Calculated properties

SevenNet-0 (machine-learned potential) predicts that In3Ga2P3As2 (space group R3m) (at 4 GPa) (remark: without LO-TO splitting) has a top optical phonon of 344 cm⁻¹.
GFN1-xTB (tight binding) gives SnSiGe2 (space group I-42d) (+1% uniaxial strain along [001]) (remark: without LO-TO splitting) a top optical phonon of 354 cm⁻¹.
r2SCAN predicts that tetragonal Ag₂Si₂Sr (space group No. 139) (biaxial ε∥ = +2%, (001) plane) (remark: without LO-TO splitting) has a top optical phonon of 399 cm⁻¹.
rev-vdW-DF2 predicts that hexagonal B₃N₂Sb (space group No. 187) (remark: without LO-TO splitting) has a top optical phonon of 1272 cm⁻¹.
PET-OMat-S (machine-learned potential) predicts that tetragonal Al₂GaInN₄ (space group No. 111) (remark: without LO-TO splitting) has a top optical phonon of 662 cm⁻¹.
LDA gives trigonal ordered AlP₀.₅As₀.₅ (space group No. 156) (+0.5% strain applied along the [112̄0] axis) (remark: without LO-TO splitting) a top optical phonon of 463 cm⁻¹.
PET-OMAD-S (machine-learned potential) gives orthorhombic AuLi₂P (space group No. 63) (remark: without LO-TO splitting) a top optical phonon of 425 cm⁻¹.
PBEsol gives Ge2ZrTiO6 (space group I4mm) (remark: without LO-TO splitting) a top optical phonon of 842 cm⁻¹.
bond-order (force field) gives Cd2SeTe (space group P3m1) (+1.6% biaxial strain in the (0001) plane, other dimensions held) (remark: without LO-TO splitting) a top optical phonon of 207 cm⁻¹.
revPBE+D3(BJ) predicts that cubic antiperovskite Ca₃GeO (remark: without LO-TO splitting) has a top optical phonon of 361 cm⁻¹.
MACE-MPA-0 (machine-learned potential) gives orthorhombic Al₂AsB₂N₃ (space group No. 38) (remark: without LO-TO splitting) a top optical phonon of 1106 cm⁻¹.
PET-OMAD-S (machine-learned potential) gives α-Hf (biaxial ε∥ = -1.5%, (101̄0) plane) (remark: without LO-TO splitting) a top optical phonon of 116 cm⁻¹.